DFT results

The (110) surface of RhCo2Al3 (P4/mmm) (4.1 Å film) was studied in DFT-r2SCAN (remark: doubtful), where its work function φ equals 4.68 eV.
The neutral Ga vacancy (Vac_Ga) (site 2 of 2) in V12AuGa3 (Pmmm, no. 47) (relative to the pure elements, supercell of 32 atoms) was studied in r2SCAN+SOC (remark: doubtful: it includes the strain energy of another functional's geometry), where its energy of formation equals 4.03 eV.